rhombohedral Ni$_3$Ti$_2$S$_2$ (R$\bar{3}$m) was studied in RPBE (remark: doubtful: it includes the strain energy of another functional's geometry), where its formation energy equals -0.34 eV per atom.

tetragonal Li$_2$CaSiO$_4$ (I$\bar{4}$2m) was studied in GGA-PBEsol, where its formation energy equals -2.77 eV per atom.

TaScS2 (P-6m2) was studied in GGA-PBEsol, where its formation energy equals -1.06 eV per atom.

Within SevenNet-l3i5 (machine-learned potential), rhombohedral CuAlTe$_2$ (R$\bar{3}$m) is found to have a formation energy of -0.10 eV per atom.